Computed values

## h-BN-like GaN with 41.7% Sc substitution on the cation sublattice, layers constrained to be planar, epitaxial constraint: wurtzite-phase (0001), biaxial strain 0%, single quasirandom configuration, Ga28Sc20N48
r2SCAN results
remark: not checked against measurements
relative energy with respect to the wurtzite film: 266.3 meV per formula unit

## layered-hexagonal GaN with zero layer buckling imposed, coherent with the wurtzite (0001) plane under -3% biaxial strain
LDA results
remark: not checked against measurements
relative energy with respect to the wurtzite film: 717.5 meV per formula unit

## h-BN-like AlN with 16.7% Gd substitution on the cation sublattice, layers constrained to be planar, epitaxial constraint: wurtzite-phase (0001), biaxial strain -3%, single quasirandom configuration, Al40Gd8N48
LDA results
remark: not checked against measurements
relative energy with respect to the wurtzite film: 551.6 meV per formula unit

## h-BN-like Al0.75Sc0.25N with 16.7% La substitution on the cation sublattice, layers constrained to be planar, epitaxial constraint: wurtzite-phase (0001), biaxial strain -1%, single quasirandom configuration, Al28Sc12La8N48
r2SCAN+rVV10 results
remark: not checked against measurements
relative energy with respect to the wurtzite film: 349.4 meV per formula unit

## layered-hexagonal AlN with zero layer buckling imposed, coherent with the wurtzite (0001) plane under -3% biaxial strain
PBEsol results
remark: not checked against measurements
relative energy with respect to the wurtzite film: 664.0 meV per formula unit

## h-BN-like AlN with 16.7% Sc substitution on the cation sublattice, layers constrained to be planar, epitaxial constraint: wurtzite-phase (0001), biaxial strain +1%, single quasirandom configuration, Al40Sc8N48
LDA results
remark: not checked against measurements
relative energy with respect to the wurtzite film: 217.7 meV per formula unit

## h-BN-like AlN with 33.3% Sc substitution on the cation sublattice, layers constrained to be planar, epitaxial constraint: wurtzite-phase (0001), biaxial strain -3%, single quasirandom configuration, Al32Sc16N48
PBEsol results
remark: not checked against measurements
relative energy with respect to the wurtzite film: 417.4 meV per formula unit

## layered hexagonal (held flat) ZnO with Mg on 33.3% of the cation sites, clamped to the wurtzite phase's (0001) plane at -1% biaxial strain, one quasi-random Zn32Mg16O48 cell
r2SCAN+rVV10 results
remark: not checked against measurements
relative energy with respect to the wurtzite film: 258.6 meV per formula unit

## h-BN-like ZnO with 16.7% Mg substitution on the cation sublattice, layers constrained to be planar, epitaxial constraint: wurtzite-phase (0001), biaxial strain 0%, single quasirandom configuration, Zn40Mg8O48
r2SCAN results
remark: not checked against measurements
relative energy with respect to the wurtzite film: 225.6 meV per formula unit

## h-BN-like GaN with 50% Sc substitution on the cation sublattice, layers constrained to be planar, epitaxial constraint: wurtzite-phase (0001), biaxial strain 0%, single quasirandom configuration, Ga24Sc24N48
r2SCAN results
remark: not checked against measurements
relative energy with respect to the wurtzite film: 188.7 meV per formula unit

## h-BN-like Al0.75Sc0.25N with 8.33% Y substitution on the cation sublattice, layers constrained to be planar, epitaxial constraint: wurtzite-phase (0001), biaxial strain -1%, single quasirandom configuration, Al32Sc12Y4N48
r2SCAN results
remark: not checked against measurements
relative energy with respect to the wurtzite film: 350.8 meV per formula unit

## h-BN-like GaN with 16.7% Y substitution on the cation sublattice, layers constrained to be planar, epitaxial constraint: wurtzite-phase (0001), biaxial strain -2%, single quasirandom configuration, Ga40Y8N48
r2SCAN+rVV10 results
remark: not checked against measurements
relative energy with respect to the wurtzite film: 528.1 meV per formula unit

## h-BN-like Al0.75Sc0.25N with 16.7% Ga substitution on the cation sublattice, layers constrained to be planar, epitaxial constraint: wurtzite-phase (0001), biaxial strain -1%, single quasirandom configuration, Al28Sc12Ga8N48
HSE06 on r2SCAN+rVV10 geometries results
remark: not checked against measurements
relative energy with respect to the wurtzite film: 403.3 meV per formula unit

## h-BN-like GaN with 16.7% B substitution on the cation sublattice, layers constrained to be planar, epitaxial constraint: wurtzite-phase (0001), biaxial strain +2%, single quasirandom configuration, Ga40B8N48
PBEsol results
remark: not checked against measurements
relative energy with respect to the wurtzite film: 377.3 meV per formula unit

## layered hexagonal (held flat) AlN with La on 8.33% of the cation sites, clamped to the wurtzite phase's (0001) plane at -3% biaxial strain, one quasi-random Al44La4N48 cell
HSE06 on r2SCAN+rVV10 geometries results
remark: not checked against measurements
relative energy with respect to the wurtzite film: 573.4 meV per formula unit

## h-BN-like GaN with 8.33% B substitution on the cation sublattice, layers constrained to be planar, epitaxial constraint: wurtzite-phase (0001), biaxial strain 0%, single quasirandom configuration, Ga44B4N48
HSE06 on r2SCAN+rVV10 geometries results
remark: not checked against measurements
relative energy with respect to the wurtzite film: 476.2 meV per formula unit

## h-BN-like Al0.67Sc0.33N with 8.33% B substitution on the cation sublattice, layers constrained to be planar, epitaxial constraint: wurtzite-phase (0001), biaxial strain -2%, single quasirandom configuration, Al28Sc16B4N48
HSE06 on r2SCAN+rVV10 geometries results
remark: not checked against measurements
relative energy with respect to the wurtzite film: 266.3 meV per formula unit

## h-BN-like Al0.67Sc0.33N with 16.7% B substitution on the cation sublattice, layers constrained to be planar, epitaxial constraint: wurtzite-phase (0001), biaxial strain -2%, single quasirandom configuration, Al24Sc16B8N48
r2SCAN results
remark: not checked against measurements
relative energy with respect to the wurtzite film: 236.8 meV per formula unit

## h-BN-like GaN with 8.33% Sc substitution on the cation sublattice, layers constrained to be planar, epitaxial constraint: wurtzite-phase (0001), biaxial strain 0%, single quasirandom configuration, Ga44Sc4N48
r2SCAN+rVV10 results
remark: not checked against measurements
relative energy with respect to the wurtzite film: 514.4 meV per formula unit

## layered hexagonal (held flat) AlN with Ca on 8.33% of the cation sites and Si on 8.33% of the cation sites, clamped to the wurtzite phase's (0001) plane at -3% biaxial strain, one quasi-random Al40Ca4Si4N48 cell
HSE06 on r2SCAN+rVV10 geometries results
remark: not checked against measurements
relative energy with respect to the wurtzite film: 633.6 meV per formula unit

## layered hexagonal AlN co-doped with 8.33 cat% Zn and 8.33 cat% Si, held flat, epitaxial constraint: wurtzite-phase (0001), biaxial strain 0%, single quasirandom configuration, Al40Zn4Si4N48
LDA results
remark: not checked against measurements
relative energy with respect to the wurtzite film: 424.8 meV per formula unit

## h-BN-like AlN with 4.17% B substitution on the cation sublattice, layers constrained to be planar, epitaxial constraint: wurtzite-phase (0001), biaxial strain 0%, single quasirandom configuration, Al46B2N48
r2SCAN+rVV10 results
remark: not checked against measurements
relative energy with respect to the wurtzite film: 426.3 meV per formula unit

## h-BN-like ZnO with 50% Mg substitution on the cation sublattice, layers constrained to be planar, epitaxial constraint: wurtzite-phase (0001), biaxial strain -3%, single quasirandom configuration, Zn24Mg24O48
HSE06 on r2SCAN+rVV10 geometries results
remark: not checked against measurements
relative energy with respect to the wurtzite film: 383.6 meV per formula unit

## h-BN-like AlN with 8.33% B substitution on the cation sublattice, layers constrained to be planar, epitaxial constraint: wurtzite-phase (0001), biaxial strain -3%, single quasirandom configuration, Al44B4N48
PBEsol results
remark: not checked against measurements
relative energy with respect to the wurtzite film: 568.9 meV per formula unit

## h-BN-like Al0.75Sc0.25N with 8.33% La substitution on the cation sublattice, layers constrained to be planar, epitaxial constraint: wurtzite-phase (0001), biaxial strain 0%, single quasirandom configuration, Al32Sc12La4N48
r2SCAN results
remark: not checked against measurements
relative energy with respect to the wurtzite film: 346.2 meV per formula unit

## h-BN-like GaN with 8.33% Y substitution on the cation sublattice, layers constrained to be planar, epitaxial constraint: wurtzite-phase (0001), biaxial strain -1%, single quasirandom configuration, Ga44Y4N48
HSE06 on r2SCAN+rVV10 geometries results
remark: not checked against measurements
relative energy with respect to the wurtzite film: 548.1 meV per formula unit

## h-BN-like AlN with 8.33% In substitution on the cation sublattice, layers constrained to be planar, epitaxial constraint: wurtzite-phase (0001), biaxial strain -3%, single quasirandom configuration, Al44In4N48
LDA results
remark: not checked against measurements
relative energy with respect to the wurtzite film: 720.3 meV per formula unit

## h-BN-like AlN with 16.7% In substitution on the cation sublattice, layers constrained to be planar, epitaxial constraint: wurtzite-phase (0001), biaxial strain +3%, single quasirandom configuration, Al40In8N48
HSE06 on r2SCAN+rVV10 geometries results
remark: not checked against measurements
relative energy with respect to the wurtzite film: 301.4 meV per formula unit

## h-BN-like GaN with 25% Sc substitution on the cation sublattice, layers constrained to be planar, epitaxial constraint: wurtzite-phase (0001), biaxial strain +1%, single quasirandom configuration, Ga36Sc12N48
PBEsol results
remark: not checked against measurements
relative energy with respect to the wurtzite film: 310.5 meV per formula unit

## h-BN-like Al0.67Sc0.33N with 16.7% La substitution on the cation sublattice, layers constrained to be planar, epitaxial constraint: wurtzite-phase (0001), biaxial strain -2%, single quasirandom configuration, Al24Sc16La8N48
r2SCAN results
remark: not checked against measurements
relative energy with respect to the wurtzite film: 336.6 meV per formula unit

## h-BN-like ZnO with 66.7% Mg substitution on the cation sublattice, layers constrained to be planar, epitaxial constraint: wurtzite-phase (0001), biaxial strain +1%, single quasirandom configuration, Mg32Zn16O48
PBEsol results
remark: not checked against measurements
relative energy with respect to the wurtzite film: 83.5 meV per formula unit

## h-BN-like GaN with 8.33% Gd substitution on the cation sublattice, layers constrained to be planar, epitaxial constraint: wurtzite-phase (0001), biaxial strain +2%, single quasirandom configuration, Ga44Gd4N48
r2SCAN+rVV10 results
remark: not checked against measurements
relative energy with respect to the wurtzite film: 423.2 meV per formula unit